DFT results

Task: estimate the at 532 nm, r2SCAN carried to HSE06's gap by Miller's rule result for Zn(IO3)(OH) in Cc, #9.
Answer: maximum SHG coefficient d for parallel pump and harmonic polarizations at 532 nm 4.89 pm/V, powder SHG coefficient at 532 nm 3.32 pm/V, squared phase-matched non-linear coefficient over refractive index cubed at 532 nm 0.00 pm²/V² and effective nonlinear coefficient d_eff at 532 nm in the optimum phase-matching direction 0.00 pm/V